First-principles data

[detailed balance with unit sticking on rev-vdW-DF2] MoO2Br2 adsorbate on Mo(321) (remark: this method missed its lab check on binding energies; some starts fell apart, so it may be short-lived): log10 of the desorption rate constant in s⁻¹ (200 °C) = -50.0, log10 of the desorption rate constant in s⁻¹ (300 °C) = -38.1, log10 of the desorption rate constant in s⁻¹ (400 °C) = -29.8
[a collision-limit estimate on PBE0-D3(BJ)] gas-phase reaction SiCl3(NC4H8) → SiCl3 + NC4H8, NC4H8: pyrrolidino (remark: not checked against measurements): log10 of an upper bound on the high-pressure rate constant in s⁻¹ (200 °C) = -22.5, log10 of an upper bound on the high-pressure rate constant in s⁻¹ (300 °C) = -15.2, log10 of an upper bound on the high-pressure rate constant in s⁻¹ (400 °C) = -10.0
[LAK with a full core hole on r2SCAN geometries] melt-quenched amorphous InGaZnO4 (quench rate 270 K/ps), O atom (neighbours Zn at 1.94 Å (which has 4 O), In at 2.05 Å (5 O), In at 2.06 Å (5 O)), pristine structure from quench run 2, 1 eV line broadening, absolute energy scale set by the measured peak of ZnO (remark: such values missed their lab check; a learned potential made the glass): onset of the O K-edge absorption (where the cross-section reaches 0.25 Mb) = 530.98 eV, centroid of the O K-edge absorption (over 528 to 548 eV) = 538.58 eV, peak energy of the O K-edge absorption (1st of 4 peaks) = 533.0 eV, peak energy of the O K-edge absorption (2nd of 4 peaks) = 536.1 eV, peak energy of the O K-edge absorption (3rd of 4 peaks) = 544.9 eV, peak energy of the O K-edge absorption (4th of 4 peaks) = 546.8 eV
[DFT-HSE06] P21/c-phase HfO2 with 12.5% of the cation sites taken by Nb and 6.25% of the anion sites taken by N, stress-free, Hf28Nb4O60N4 SQS supercell, one configuration: mean static permittivity (at fixed strain) = 19.3, lowest principal static permittivity (at fixed strain) = 15.5, middle principal static permittivity (at fixed strain) = 20.5, highest principal static permittivity (at fixed strain) = 21.9
[RPBE//rev-vdW-DF2] reaction Al(EtCp)(CH3)2* → Al(CH3)2* + (EtCp)* on Al/Ir-terminated IrAl(110) (remark: this method puts whole depositions too far uphill): reaction energy (each species adsorbed separately) = -0.16 eV
[transition-state theory on optB88-vdW//r2SCAN+rVV10 (no better than guessing on published processes)] Si(100)-(2×1), with one H on each dimer atom versus amorphous SiO2 with 4.1 OH per nm², initial uptake of bis(cyclopentadienyl)dimethylhafnium with no inhibitor, precursor at 10 Pa (remark: r2SCAN+rVV10 missed its lab check on sticking probabilities; first steps on ideal surfaces, not a film's selectivity; one patch of a glass that a learned potential made; the slab has a lower form; this approach missed its lab check on selectivity): log10 of the uptake rate on H-terminated Si over that on SiO2 (150 °C) = -10.5, log10 of the uptake rate on H-terminated Si over that on SiO2 (250 °C) = -9.7, log10 of the uptake rate on H-terminated Si over that on SiO2 (350 °C) = -9.1
[DD-PBE0 on HSE06 geometries] α-aluminum oxide, Ge atom occupying an Al lattice site adjacent to interstitial H, charge -1, spin 1/2, about C3 symmetry, nucleus: H with 1 Ge at 1.48 Å and 1 Al at 1.84 Å, part of the defect, 1.48 Å from the atom with the most spin: isotropic ¹H hyperfine coupling a = 136 MHz, axial ¹H hyperfine coupling b (A∥ = a + 2b) = 2.65 MHz, net spin on the atom (in its Voronoi cell) = 0.057 electrons
[r2SCAN+rVV10//rev-vdW-DF2] the reaction HCO* → CH* + O* on Si-terminated tetragonal WSi2(112) (remark: the same calculation in rev-vdW-DF2 missed its lab check): activation barrier from the adsorbed reactant = 0.88 eV
[r2SCAN-D4//ωB97X-D3(BJ)] gas-phase ion-pair formation e⁻ + HfF4(NMe3) → HfF4⁻ + NMe3⁺ + e⁻ (remark: not checked against measurements): thermochemical threshold energy at 0 K = 8.23 eV
[DFT (LDA)] w-GaN:Lu with Lu at 16.7% of cation sites, (0001) thin film under +2% biaxial strain, one quasirandom Ga40Lu8N48 supercell (remark: not checked against measurements): lattice constant a = 3.302 Å, lattice constant c = 5.107 Å
[B2GP-PLYP-D3(BJ)//ωB97X-D3(BJ)] gas-phase dissociative ionization e⁻ + GeH2Me2 → GeH2Me⁺ + CH3 + 2 e⁻ (remark: not checked against measurements): thermochemical threshold energy at 0 K = 10.58 eV
[LAK on r2SCAN geometries] amorphous In2O3, O atom (bonded to 3 In; to 4 In without the defect; 2.03 Å from the defect) at an O vacancy (charge +2; the missing O was bonded to 3 In; nearest metals In at 2.1 Å, In at 2.5 Å, In at 3.3 Å, In at 3.4 Å and In at 3.5 Å) (remark: such values missed their lab check; a learned potential made the glass; includes a lasting rearrangement of the glass; the sign means little, as η is near 1): quadrupole coupling C_Q of ¹⁷O = 3.75 MHz
[scalar-relativistic r2SCAN] Ti–Tl pair (neutral atoms, isolated), most stable electronic state found: highest occupied orbital energy (0.3 Å apart) = -5.39 eV, highest occupied orbital energy (0.35 Å apart) = -4.83 eV, highest occupied orbital energy (0.4 Å apart) = -2.84 eV, highest occupied orbital energy (0.45 Å apart) = -3.41 eV, highest occupied orbital energy (0.5 Å apart) = -3.34 eV, highest occupied orbital energy (0.6 Å apart) = -3.58 eV
[DFT-PBEsol] w-Ga0.75Sc0.25N:In with In at 8.33% of cation sites, 0 GPa, one Ga32Sc12In4N48 quasirandom supercell, spatially uniform +P to −P switching through P6_3/mmc (remark: the same calculation in r2SCAN+rVV10 missed its lab check; real films switch at far lower fields): intrinsic coercive field from the path's steepest slope (forward) = 22.8 MV/cm, intrinsic coercive field from the path's steepest slope (backward) = 23.0 MV/cm
[HISS] V_O with added F near the a-SiO2/a-InGaZnO4 interface (model 2), distance from interface 2 into the amorphous InGaZnO4: 1.3 Å (remark: one site in one model; a lower structure may be missing; not checked against measurements): binding energy (positive if bound) relative to a free F atom (Fermi level at the VBM of amorphous InGaZnO4) = 2.22 eV, binding energy (positive if bound) relative to a free F atom (Fermi level at mid-gap of amorphous InGaZnO4) = 4.00 eV
[rev-vdW-DF2] otherwise H-covered Si(001)-2×1, band of the symmetric Si-H stretch of SiH3 bonded to Ge (one mode per cell) at the reacting site after the step Si2H6(g) → SiH3* + SiH3* (at the two atoms of one dimer (bare Si and bare Ge)), 2.4 nm² cell (remark: the product may have lower forms): harmonic wavenumber = 2130 cm-1
[LAK with a full core hole on r2SCAN geometries] amorphous oxide with a metal composition of In:Ga:Zn = 1:3:2, O atom (neighbours Ga at 1.82 Å (which has 4 O), Ga at 1.91 Å (6 O), Zn at 2.00 Å (5 O)), pristine structure from quench run 1, 1 eV line broadening, absolute energy scale set by the measured peak of ZnO (remark: such values missed their lab check; a learned potential made the glass): onset of the O K-edge absorption (where the cross-section reaches 0.25 Mb) = 532.22 eV, centroid of the O K-edge absorption (over 528 to 548 eV) = 538.85 eV, peak energy of the O K-edge absorption (1st of 2 peaks) = 535.2 eV, peak energy of the O K-edge absorption (2nd of 2 peaks) = 542.2 eV
[DFT-r2SCAN] Ta4N3 (I4/mmm), diffusion of interstitial Al, ordered phase of the alloy: Bader charge of Al (at the transition state) = 0.89 e, magnetic moment of Al (at the transition state) = 0.0 μB, relaxation volume (at the transition state) = 21.0 Å³, shortest Al-Ta distance (at the transition state) = 2.36 Å, shortest Al-N distance (at the transition state) = 2.83 Å
[LC-ωPBE-D3(BJ)/SMD//B3LYP-D4] aqueous Ga–As oxidation reaction between H2O2 and the Ga(OH)2(H2O)–AsH2 molecular cluster model of GaAs, 1 further explicit water, etchant at 1 mol/L, multistep oxidation (remark: this method missed its lab check; no saddle was found, so a constrained structure stands in for it; includes the metal's uptake of water; the metal may hold too few waters): Gibbs energy of the second transition state relative to the separated reactants (Ga-As breaks, 25 °C) = -217.7 kJ/mol
[ωB97M-V//ωB97X-D3(BJ)] electron-impact production of Br⁺ from gaseous AgBr with neutral Ag and 2 free electrons in the final state (remark: not checked against measurements; includes a large, rough spin-orbit shift): thermochemical threshold energy at 0 K = 14.57 eV
[harmonic transition-state theory on RPBE//rev-vdW-DF2] reaction Cu(cyclo[CH2CH2CHCHCH2CHCHCH])(hfac)* → Cu(hfac)* + cyclo[CH2CH2CHCHCH2CHCHCH]* on Al-terminated θ-CuAl2(001), hfac: hexafluoroacetylacetonate (remark: a pose with a barely broken bond is lower; the saddle has no imaginary mode on a rigid slab; further bonds break past the saddle): log10 of the forward rate constant in s⁻¹ (200 °C) = 1.7, log10 of the forward rate constant in s⁻¹ (300 °C) = 3.8, log10 of the forward rate constant in s⁻¹ (400 °C) = 5.2
[PBEsol on r2SCAN geometries] RuAl (Pm-3m), slip by 1/2[1-11] on (110), under 2% compressive biaxial strain in the plane (remark: not checked against measurements): unstable stacking fault energy (relaxed only along the normal) = 1136 mJ/m², fault energy after the whole slip (relaxed only along the normal) = 598 mJ/m²
[r2SCAN molecular dynamics] Al(111) without adsorbates, recoil ejection of Al from the surface, kick 25° from the outward normal at a random open azimuth to the Al atom, which has 9 Al-Al bonds to the surface and is outermost, 0.83 nm² cell at 0 K (remark: this method missed its lab check on differences between elements' cohesive energies): threshold recoil energy = 5.15 eV, ratio of the threshold recoil energy to the frozen-atom removal energy = 1.23
[HSE06 on r2SCAN+rVV10 geometries] (Mg, Hf)-codoped w-AlN with Mg on 8.33% and Hf on 8.33% of cation sites, (0001) thin film under +2% biaxial strain, one quasirandom Al40Mg4Hf4N48 supercell (remark: this method missed its lab check): calculated band gap (counting any defect levels) = 3.87 eV
[transition-state theory with Eckart tunneling on CCSD(T)//ωB97X-D3(BJ)] bimolecular gas-phase addition step SiH4 + WO2Cl2 → WO(SiH3)(OH)Cl2 (remark: not checked against measurements; may be far slower at low pressure; its basis overbinds saddles with such heavy atoms, so the barrier is probably too low): log10 of the rate constant in cm³ molecule⁻¹ s⁻¹ (100 °C, high-pressure limit) = -36.0, log10 of the rate constant in cm³ molecule⁻¹ s⁻¹ (200 °C, high-pressure limit) = -31.3, log10 of the rate constant in cm³ molecule⁻¹ s⁻¹ (300 °C, high-pressure limit) = -28.1, log10 of the rate constant in cm³ molecule⁻¹ s⁻¹ (400 °C, high-pressure limit) = -25.8
[DFT-r2SCAN] In2O3 (Ia-3) at a substitutional Ti doping level of 1.9×10²¹/cm³ (6.25% of In positions), periodic neutral impurity centers of point group 2, first coordination shell of 6 O, pristine r2SCAN lattice vectors, non-SOC calculation (remark: not checked against measurements; another form is close in energy, and other methods may prefer it): mean energy of the Ti d level in the conduction band (above the valence band edge) = 3.89 eV, bottom of the Ti d level in the conduction band (above the valence band edge) = 3.60 eV, top of the Ti d level in the conduction band (above the valence band edge) = 4.50 eV, filling of the Ti d level in the conduction band = 0.0 %, share on Ti of the Ti d level in the conduction band = 71 %
[ωB97M-V//ωB97X-D3(BJ)] gaseous C2F5, name: pentafluoroethyl radical: C 2p share of the extra electron's orbital in the relaxed anion = 52 %, F 2p share of the extra electron's orbital in the relaxed anion = 22 %, C 2s share of the extra electron's orbital in the relaxed anion = 20 %, share of the extra electron's orbital in the relaxed anion that lies outside the free atoms' occupied shells = 6 %, root-mean-square radius of the extra electron's orbital in the relaxed anion = 1.3 Å
[rev-vdW-DF2//r2SCAN+rVV10] TiO2 (rutile, P4₂/mnm, clean (110) surface), reaction Ti* + CF3COOH(g) → Ti(CF3COO)* + H* (on O) at a top Ti atom (originally bonded to 5 O), 1.15 nm² surface cell (remark: not checked against measurements; sensitive to the slab's thickness): reaction energy of the ligand's uptake = -1.95 eV
[ωB97M-V//ωB97X-D3(BJ)] gaseous SiFBr2I, name: dibromofluoroiodosilane: I 5p share of the orbital emptied by vertical ionization = 83 %, Br 4p share of the orbital emptied by vertical ionization = 16 %, root-mean-square radius of the orbital emptied by vertical ionization = 2.0 Å
[DFT-PBEsol] Gd-doped polar orthorhombic ZrO2 (Pca2₁) with Gd on 6.25% of cation sites and charge-compensating vacancies on 1.56% of O sites, (001)-oriented film at +2% epitaxial strain, biaxial, one Zr30Gd2O63 special quasirandom structure, uniform switching in which polar layers become spacers and vice versa (remark: not checked against measurements): switching barrier = 13.2 meV per formula unit, energy of the reversed state relative to the start, with the dopants left in place = -1.4 meV per formula unit, spontaneous polarization (half the charge switched along c) = 41.6 μC/cm²
[DFT-HSE06] germanium dangling bond with two Ge neighbors and one O neighbor, near the interface between Ge(001) and HfO2, 0.3 Å into the Ge from interface 2, the lower (001) face of Ge against HfO2, Fermi level at the VBM of Ge, against H2 molecules (remark: one site in one model; not checked against measurements): formation energy from the H-passivated site (charge +1) = 1.02 eV, formation energy from the H-passivated site (charge 0) = 0.76 eV, formation energy from the H-passivated site (charge -1) = 0.79 eV
[DFT-HSE06] NbReSi (Ima2), relaxed using the r2SCAN functional, c the shortest axis and b the longest: product ρλ of resistivity and mean free path (constant mean free path, along a) = 53.4 ×10⁻¹⁶ Ω m², product ρλ of resistivity and mean free path (constant mean free path, along b) = 45.1 ×10⁻¹⁶ Ω m², product ρλ of resistivity and mean free path (constant mean free path, along c) = 67.0 ×10⁻¹⁶ Ω m², product ρλ of resistivity and mean free path (constant mean free path, from the conductivity's mean over directions) = 53.7 ×10⁻¹⁶ Ω m²